PBEsol gives neutral antisite Bi on the Pd sublattice (Bi_Pd) in orthorhombic Ba5Pd2Bi (Fmmm, No. 69) (32-atom supercell, elemental reference states) a defect formation energy of -1.13 eV.